Calculated properties

tetragonal BeCN2 (space group I-42d), (001) plane strained biaxially by +1.5%, remaining dimensions unchanged
functional: mBEEF
electron band mass: 0.92 m₀

cubic ordered PuAs0.75P0.25 (space group Pm-3m), +0.5% equibiaxial strain in (001)
functional: optB86b-vdW+SOC
magnetic moment per atom: 2.26 μB/atom